First-principles data

Compound & System & Method & Remark & ⁶⁷Zn NMR quadrupolar coupling parameter C_Q [MHz] & Asymmetry parameter η of the electric field gradient tensor \\
\hline
amorphous In-Ga-Zn oxide (In:Ga:Zn = 5:1:6) & Zn atom (with a share of the trapped electrons; neighbours O at 1.87, 2.04 and 2.10 Å; nearest metal In at 2.52 Å; 3.88 Å from the defect) at interstitial H (charge -1; as a hydroxyl; nearest metals Zn at 2.3 Å, Zn at 2.6 Å, In at 2.7 Å, In at 2.9 Å and In at 2.9 Å) & r2SCAN & such values missed their lab check; a learned potential made the glass; it may ionize in a larger cell; metals trap two of the electrons, and in HSE06 such forms are almost never as stable as charge +1; includes a lasting rearrangement of the glass & -22.8 & 0.77 \\